First-principles data

r²SCAN+rVV10 gives SiH4 adsorbed on chlorinated α-Al2O3(0001), with 5.1 terminal Cl and 5.1 bridging OH per nm² (adsorbed as the whole molecule, 0.73 per square nanometre) a deformation energy of the substrate of 0.12 eV, an adsorbate contribution to the deformation energy of 0.01 eV, an interaction term of the adsorption energy, with adsorbate and surface in their deformed geometries of -0.32 eV, a ΔEc,nl on adsorption (nonlocal dispersion term) of -0.18 eV, a change in zero-point energy upon adsorption of 0.06 eV and a maximum adsorbate vibrational wavenumber (harmonic approximation) of 2269 cm-1. r²SCAN+rVV10 predicts that the SiH2Br2 adsorption complex on clean Cu(111) (adsorbed as the whole molecule, 1.14 per square nanometre) (remark: at best metastable, as a reacted form is lower in r2SCAN+rVV10) has a deformation energy of the substrate of 0.07 eV, an adsorbate contribution to the deformation energy of 1.59 eV, an interaction term of the adsorption energy, with adsorbate and surface in their deformed geometries of -2.60 eV, a ΔEc,nl on adsorption (nonlocal dispersion term) of -0.47 eV, a change in zero-point energy upon adsorption of -0.07 eV and a maximum adsorbate vibrational wavenumber (harmonic approximation) of 1468 cm-1. r²SCAN+rVV10 predicts that SiHCl3/Si(100)-(2×1) with OH and H on opposite ends of each dimer and every OH on the same side of the row (adsorbed as the whole molecule, 0.85 per square nanometre) (remark: at best metastable, as a reacted form is lower in r2SCAN+rVV10) has a deformation energy of the substrate of 0.02 eV, an adsorbate contribution to the deformation energy of 0.02 eV, an interaction term of the adsorption energy, with adsorbate and surface in their deformed geometries of -0.47 eV, a ΔEc,nl on adsorption (nonlocal dispersion term) of -0.26 eV, a change in zero-point energy upon adsorption of 0.01 eV and a maximum adsorbate vibrational wavenumber (harmonic approximation) of 2311 cm-1. r²SCAN+rVV10 gives AlMe2(OiPr) adsorbed on α-cristobalite SiO2(101) with 2.4 OSiMe3 and 2.4 OH per nm² (adsorbed as the whole molecule, 0.61 per square nanometre) (remark: distant slab atoms move, so it may depend on the cell's size; one of several forms of this termination) a deformation energy of the substrate of 0.48 eV, an adsorbate contribution to the deformation energy of 0.27 eV, an interaction term of the adsorption energy, with adsorbate and surface in their deformed geometries of -1.89 eV and a ΔEc,nl on adsorption (nonlocal dispersion term) of -0.71 eV. r²SCAN+rVV10 predicts that SiHMe3 adsorbed on bare Ru(0001) (adsorbed as the whole molecule, 0.99 per square nanometre) (remark: at best metastable, as a reacted form is lower in r2SCAN+rVV10) has a deformation energy of the substrate of 0.03 eV, an adsorbate contribution to the deformation energy of 0.08 eV, an interaction term of the adsorption energy, with adsorbate and surface in their deformed geometries of -0.68 eV and a ΔEc,nl on adsorption (nonlocal dispersion term) of -0.43 eV. r²SCAN+rVV10 predicts that atomic N on β-Si3N4(0001) with OH and NH groups at 6.0 and 6.0 per nm² respectively (coverage of 0.67 nm⁻²) (remark: the surface is metastable, as it has a lower form; a bond of the surface opens) has a deformation energy of the substrate of 4.16 eV, an interaction term of the adsorption energy, with adsorbate and surface in their deformed geometries of -5.46 eV, a ΔEc,nl on adsorption (nonlocal dispersion term) of -0.11 eV, a change in zero-point energy upon adsorption of 0.12 eV and a maximum adsorbate vibrational wavenumber (harmonic approximation) of 1324 cm-1. r²SCAN+rVV10 gives Mo(NMe2)4 adsorbed on bare W(110) (adsorbed as the whole molecule, 0.88 per square nanometre) (remark: partly dissociated, with a bond stretched by over 18%; at best metastable, as a reacted form is lower in r2SCAN+rVV10) a deformation energy of the substrate of 0.61 eV, an adsorbate contribution to the deformation energy of 5.92 eV, an interaction term of the adsorption energy, with adsorbate and surface in their deformed geometries of -11.36 eV and a ΔEc,nl on adsorption (nonlocal dispersion term) of -1.56 eV. r²SCAN+rVV10 predicts that pyridine adsorbed on aminated monoclinic HfO2(001), with 3.8 bridging NH2 and 3.8 bridging OH per nm² (adsorbed as the whole molecule, 0.95 per square nanometre) (remark: the surface is metastable, as it has a lower form) has a deformation energy of the substrate of 0.24 eV, an adsorbate contribution to the deformation energy of 0.02 eV, an interaction term of the adsorption energy, with adsorbate and surface in their deformed geometries of -1.16 eV and a ΔEc,nl on adsorption (nonlocal dispersion term) of -0.34 eV.